HSE06 on r2SCAN geometries predicts that an O atom (bonded to 2 In, 1 Ga and 1 Zn; to 3 In without the defect; 3.93 Å from the defect) at an O vacancy (charge 0; the missing O was bonded to 3 In and 1 Zn; nearest metals In at 1.8 Å, Zn at 2.1 Å, In at 2.3 Å, In at 2.3 Å and Ga at 3.3 Å) in amorphous mixed oxide of indium, gallium and zinc in the atomic proportions 2:1:1 (remark: such values missed their lab check; a learned potential made the glass) has a ¹⁷O C_Q of 2.76 MHz.